First-principles data

## amorphous SiO2 with 4.1 OH groups/nm², Ta atom (bonded to 5 Cl, and to O of the surface) of intact adsorbed TaCl5, adsorbate coverage of 0.69 per nm²
r2SCAN+rVV10 results
remark: one small patch, and a learned potential made the glass; the surface is metastable, as it has a lower form
minimum Ta–Cl bond length: 2.26 Å
largest bonded Ta–Cl distance: 2.41 Å
bond length between adsorbate Ta and surface O: 2.24 Å
vertical position with respect to the top non-H surface atom prior to adsorption: 2.1 Å

## amorphous InGaZnO4 with 6.9 OH groups/nm², Ta atom (bonded to 5 Cl, and to O of the surface) of intact adsorbed TaCl5, adsorbate coverage of 0.86 per nm²
r2SCAN+rVV10 results
remark: one small patch, and a learned potential made the glass; the surface is metastable, as it has a lower form; at best metastable, as a reacted form is lower; a bond of the surface opens
minimum Ta–Cl bond length: 2.29 Å
largest bonded Ta–Cl distance: 2.63 Å
bond length between adsorbate Ta and surface O: 1.82 Å
vertical position with respect to the top non-H surface atom prior to adsorption: 1.7 Å

## Mo(110), with half a layer of O in threefold hollows (2×1), Ta atom (in Cl4Ta; bonded to 4 Cl, and to 2 O of the surface) of reacted TaCl5 (split into Cl4Ta (on Mo and O) and Cl (on Mo)), coverage 0.89 per nm²
r2SCAN+rVV10 results
remark: other products may be lower
minimum Ta–Cl bond length: 2.31 Å
largest bonded Ta–Cl distance: 2.55 Å
distance from Ta to the nearest surface O atom: 1.97 Å
d_max(Ta–O_surf): 2.00 Å
vertical position with respect to the top non-H surface atom prior to adsorption: 1.4 Å

## (2×2) phase of fcc-site O on Ir(111) at 1/4 ML coverage, Ta atom (in Cl4Ta; bonded to 4 Cl, and to O and 2 Ir of the surface) of reacted TaCl5 (split into Cl4Ta (on Ir and O) and Cl (on Ir)), adsorbate coverage of 0.98 per nm²
r2SCAN+rVV10 results
remark: other products may be lower
minimum Ta–Cl bond length: 2.30 Å
largest bonded Ta–Cl distance: 2.79 Å
bond length between adsorbate Ta and surface O: 1.80 Å
distance from Ta to the nearest surface Ir atom: 2.61 Å
d_max(Ta–Ir_surf): 3.06 Å
vertical position with respect to the top non-H surface atom prior to adsorption: 1.1 Å